ωB97M-V/SMD//B3LYP-D4 with no outer waters gives the water-solvated [SbF3(H2O)2] complex (roughly square pyramidal, singlet) an IAO charge on Sb of 1.80 e, an average net charge per F ligand from IAO population analysis of -0.66 e, a ⟨q_IAO⟩ of the H₂O ligands of 0.09 e and a max q_IAO(H) of 0.425 e.